Computed values

Crystal	Symmetry	Case	Functional	Result	measured
tetragonal SnGa2Te	I-42d	-	r2SCAN	lattice thermal conductivity along a at 300 K by the Boltzmann equation in r2SCAN 9.23 W/(m K); lattice thermal conductivity along b at 300 K by the Boltzmann equation in r2SCAN 9.23 W/(m K); lattice thermal conductivity along c at 300 K by the Boltzmann equation in r2SCAN 8.24 W/(m K); free path beyond which half of the heat is carried at 300 K by the Boltzmann equation in r2SCAN 154.1 nm; mean lattice thermal conductivity with one isotope of each element at 300 K by the Boltzmann equation in r2SCAN 9.06 W/(m K); share of the heat-carrying phonons' scattering that is by four-phonon collisions at 300 K by the Boltzmann equation in r2SCAN 12.5 %	-
orthorhombic RhLa3Se2	Immm	-	r2SCAN	bulk modulus 66 GPa	-
CuNpTe2	P21/c	-	r2SCAN	shear modulus 28 GPa; Young's modulus 70 GPa	-
tetragonal Pd2Ti3	P4/mmm	-	r2SCAN	volume 16 Å³ per atom	-
monoclinic ZnTeO4	P2/c	-	r2SCAN	volume 11 Å³ per atom	-
SrAu2Sb2	P21/m	-	r2SCAN+rVV10	formation energy -0.6 eV per atom	-
normal spinel Al2MgO4	-	temperature: 300	HSE06	lattice thermal conductivity along c at 300 K by the Boltzmann equation in HSE06 36.05 W/(m K)	thermal conductivity = 14.6 W/(m K) (spinel, 300 K)
Ba3Ir	P63/mcm	(10-10) surface	r2SCAN	surface energy 0.2 J/m²	-